{"formula": "MnFe2Pd2Ni7", "sg": "Pmm2", "xc": "TPSS", "density of states within about 0.4 eV of the Fermi energy [states/eV per atom]": 0.708, "spin polarisation near the Fermi level [%]": -46.78, "maximum local spin moment [μ_B]": 3.626}